{"formula": "1T-PtS2", "sg": "P-3m1", "case": "+4.5% shear strain between [11-20] and [0001]", "xc": "HSE06+D3", "remark": "doubtful", "me* [m0]": 0.31}
{"formula": "C4H6I2N2Zn", "sg": "Cmcm", "case": "at 2 GPa", "xc": "HSE06+D3", "maximum first-shell bond length around nitrogen [Å]": 1.148, "volume strain εV [%]": -14.86}